compound; space group; theory; result
LiCa2Mg12Ni4AlO20; Cm; r2SCAN+U+rVV10; "crystallographic density D_x 4.21 g/cm^3; energy relative to competing phases 63 meV/atom"
Hf2Nb3Al2Si2; Pnma; DFT (r2SCAN); "crystallographic density D_x 8.00 g/cm^3; energy relative to competing phases 34 meV/atom; cohesive energy E_c 6.03 eV atom⁻¹; density of states at the Fermi level 0.31 per eV per atom"
monoclinic Au2Ir2RhZr; #12; DFT (r2SCAN); "crystallographic density D_x 16.71 g/cm^3; energy relative to competing phases 53 meV/atom; cohesive energy E_c 5.84 eV atom⁻¹; density of states at the Fermi level 0.60 per eV per atom"
rhombohedral Zn2SeS; #160; DFT (r2SCAN); "crystallographic density D_x 4.75 g/cm^3; energy relative to competing phases 13 meV/atom; cohesive energy E_c 3.01 eV atom⁻¹"
rhombohedral Nb8Na7O24; #146; DFT (r2SCAN); "crystallographic density D_x 4.46 g/cm^3; energy relative to competing phases 40 meV/atom; cohesive energy E_c 5.94 eV atom⁻¹; density of states at the Fermi level 0.32 per eV per atom"
Ca10AgO2(PO4)6; P-3; DFT (r2SCAN); "crystallographic density D_x 3.48 g/cm^3; energy relative to competing phases 21 meV/atom; cohesive energy E_c 5.74 eV atom⁻¹"
tetragonal AlMnFe2; #139; DFT (r2SCAN); "crystallographic density D_x 6.35 g/cm^3; energy relative to competing phases 85 meV/atom; cohesive energy E_c 4.14 eV atom⁻¹; density of states at the Fermi level 0.73 per eV per atom"
rhombohedral W3TeSe5; #160; r2SCAN+rVV10; "crystallographic density D_x 9.24 g/cm^3; energy relative to competing phases 24 meV/atom; cohesive energy E_c 5.08 eV atom⁻¹"